Calculations on a neutral Ti vacancy (site 1 of 2) in Ti2GaGe3 [Amm2] (54-atom cell) with DFT-r2SCAN yield a density of states within about 0.4 eV of the Fermi level of 0.371 states/eV per atom.

Calculations on a neutral missing N atom (next to 2 Ge and 1 Si) in SnGe₄SiN₈ [I4̄] (28-atom host supercell, chemical potentials taken from the elemental phases) with MACE-MPA-0 (machine-learned potential) yield a formation energy of 2.08 eV.

With DFT-HSE06, we obtain for the (001) surface of Y₂NiF₈ [C2/m] (8.6 Å slab) a mean distance to the nearest neighbour of 2.061 Å, a distance between the film's outermost nuclei of 7.300 Å and a shortest distance between two atoms of 1.929 Å.

With DFT-r2SCAN, we obtain for the (100) surface of HfZrTi₂As₂ [I4mm] (5.6 Å slab) a surface energy of 2.00 J/m2.

Calculations on substitutional Ag on the Ti site (site 1 of 2) in hexagonal BTO [P6₃/mmc] (1 out of 6) with vdW-DF-C09 (remark: doubtful: the cell's symmetry or starting geometry may have kept it from a lower structure) yield a calculated widest gap near the Fermi level of 1.336 eV and a calculated gap between filled and empty levels of 0.000 eV. Experimentally, undoped BaTiO3 (perovskite, P4mm) has a band gap of 3.3 eV (approximate).

Calculations on Mg2NiS2O2 [Cmmm] with DFT-r2SCAN yield a volume of 13.2 Å³/atom.

With DFT-HSE06, we obtain for Ga5AlSb6 [Pmm2] a calculated widest gap near the Fermi level of 0.987 eV and a calculated gap between filled and empty levels of 0.987 eV.

With DFT-PBEsol, we obtain for Mg₄CuZn [I422] (remark: doubtful) a density of states within about 0.2 eV of the Fermi level of 0.311 states/eV per atom.

With DFT-r2SCAN, we obtain for Ru₂Ir₂Co [R3m] a density of states within about 0.2 eV of the Fermi level of 0.941 states/eV per atom, a spin polarisation near the Fermi level of -12.09 % and a largest spin moment on one atom of 1.996 μB.

Calculations on the (110) surface of YPtPdIn [F-43m] (4.7 Å film) with TM yield a density of states within about 0.2 eV of the Fermi level of 0.531 states/eV per atom.

Calculations on CdSnSCl₂ [Cmcm] with r²SCAN+rVV10 yield a lattice constant a of 3.989 Å, a lattice constant b of 12.93 Å, a lattice constant c of 9.544 Å, a density of 4.508 g/cm³, a mean distance to the nearest neighbour of 2.643 Å and a mean distance from Cd to its 6 nearest neighbours of 2.670 Å. In the lab, CdSnSCl2 (orthorhombic) shows a density of 4.491 g/cm³ (calculated from X-ray cell).

Calculations on substitutional Nb on the Ni site in Ni₂In₃ [P3̄m1] (1 out of 12) with PET-OMat-S (machine-learned potential) yield a substitution energy of 1.76 eV.

Calculations on the (001) surface of V₄SbSe₈ [F4̄3m] (10.2 Å slab) with HISS yield a net magnetic moment of 0.61 μB/atom.

Calculations on the (010) surface of MgZn₂Se₂Te [Cm] (6.2 Å slab) with DFT-HSE06 yield an ionization energy of 6.21 eV.

With DFT-r2SCAN, we obtain for Li substituting for Hg (site 1 of 8) in Hg2SeTe [R3m] (4.17% Li) a lattice constant a of 4.495 Å, a lattice constant c of 88.17 Å, a mean distance from the doped site to its 4 nearest neighbours of 2.619 Å and a change in volume per atom of -0.992 %.

With AM05, we obtain for substitutional C on the N site (next to 3 Mo and 3 Ti) in TiMo₂RuN₄ [P3̄m1] (1 out of 16) (remark: doubtful: the cells may differ in a second way, such as a distortion that only some of them made, so their differences needn't come from the stated change) a density of states within about 0.4 eV of the Fermi level of 0.627 states/eV per atom.